| Formula | Method | Remark | Radius of the largest interstitial hole, to the nearest nucleus [Å] |
|---|---|---|---|
| the Σ3 (112)[1-10] symmetric tilt grain boundary in CsCl-type RuAl | DFT (r2SCAN) | - | 1.87 |
| the asymmetric 26.5° grain boundary (7 -12 4)/(-13 -6 2) (Σ19) in L12 Al3Sc | DFT (r2SCAN) | a lower structure may exist; may depend on the cell's size | 2.31 |
| the asymmetric 8.9° tilt grain boundary about [111], (0 1 -1)/(1 5 -6) in fcc Rh | DFT (r2SCAN) | a lower structure may exist | 2.07 |
| asymmetric tilt boundary between (-1 7 -6) and (-2 3 -1) planes of two fcc Ir grains rotated by 33.3° about [111] | DFT (r2SCAN) | - | 2.31 |
| Σ87 (11 -7 2)[11-2] symmetric tilt grain boundary in bcc W | DFT (r2SCAN) | - | 2.23 |
| the Σ85 (760)[001] symmetric tilt grain boundary in fcc Cu | DFT (r2SCAN) | a lower structure may exist; may depend on the cell's size | 1.96 |
| TiC (B1) Σ3(110)/(114)[1-10] ATGB | DFT (r2SCAN) | may depend on the cell's size | 1.98 |
| Σ33(225)[1-10] symmetric tilt GB in fcc Ag | DFT (r2SCAN) | a lower structure may exist; may depend on the cell's size | 2.21 |
| (32-54) twin boundary in hcp Ru | DFT (r2SCAN) | - | 2.25 |
| Σ21 (541)[-111] symmetric tilt grain boundary in bcc Mo | DFT (r2SCAN) | - | 2.02 |
| Σ73 (11 -3 4)[11-2] symmetric tilt grain boundary in bcc Ta | DFT (r2SCAN) | a lower structure may exist; may depend on the cell's size | 2.27 |
| fcc aluminum bicrystal with a Σ3 [1-10] asymmetric tilt boundary joining (55-7) and (-1-13) planes | DFT (r2SCAN) | a lower structure may exist | 2.16 |
| (-121) twin plane in monoclinic HfO2 | DFT (r2SCAN) | - | 2.50 |
| asymmetric 52.2° grain boundary (3 -4 0)/(2 -11 10) (Σ75) in fcc Au | DFT (r2SCAN) | may depend on the cell's size | 2.32 |
| antiphase boundary on (1 1 1) with displacement vector 1/2[1 -1 0] in L12 Al3Lu | DFT (r2SCAN) | - | 2.11 |